compound & space group & system & method & remark & ²⁵Mg principal hyperfine coupling constant of smallest magnitude [MHz] & ²⁵Mg principal hyperfine coupling constant of intermediate magnitude [MHz] & largest-magnitude principal value of the ²⁵Mg hyperfine tensor [MHz] \\
\hline
C & Fd-3m & Be on C's site next to Mg on C's site, charge -1, spin 1/2, about Cs symmetry, nucleus: Mg with 1 Be at 1.91 Å and 8 C at 1.94 to 2.57 Å, part of the defect, 2.01 Å from the atom with the most spin & HSE06 & the isotropic part lacks core polarization & 4.09 & 14.9 & 15.7 \\
MgO & Fm-3m & Mn on Mg's site, charge +1, spin 2, about D4h symmetry, nucleus: Mg with 6 O at 2.07 to 2.12 Å, 2.99 Å from the atom with the most spin, mean of 4 alike & HSE06 & the isotropic part lacks core polarization & -0.13 & -0.14 & -0.68 \\